Simulation summary

PBEsol ΔSCF on r²SCAN+rVV10 geometries predicts that a surface Al atom (bonded to 3 O, and to Co of the adsorbate; 0.4 Å above the adsorbate-free surface's top heavy atom) beside the adsorbed product of the step CCTBA → CO* + C11H10Co2O5* (CCTBA dissociates at its Co-C bond) on clean α-Al2O3(0001) surface (coverage = 0.73/nm2) (remark: its lab check passed, but had no case like this; the product may have lower forms) has an EB(Al 2p3/2) − EB(substrate Al 2p3/2) of -0.37 eV.
r²SCAN ΔSCF on r²SCAN+rVV10 geometries predicts that an Al atom (in C3H7AlO; bonded to O, and to 3 O of the surface) of the adsorbed product of the step O-H* + O-AlMe(OiPr)* → (O)2Al(OiPr)* + CH4 (earlier: AlMe2(OiPr) monomer binds at O-H and loses Me as CH4) on hydroxylated hexagonal La2O3(0001), with 10.0 OH per nm² (coverage 0.83 per nm²) (remark: not checked against measurements; one of several forms of this termination; the surface is metastable, as it has a lower form; the product may have lower forms; a little less sure, as it converged slowly) has an Al 2p3/2 binding energy shift vs. gaseous dimethylaluminum isopropoxide (reference Al bonded to O and 2 C) of -2.83 eV and a final-state part of the Al 2p3/2 core-level shift relative to Al bonded to O and 2 C in gas-phase AlMe2(OiPr) of -1.15 eV.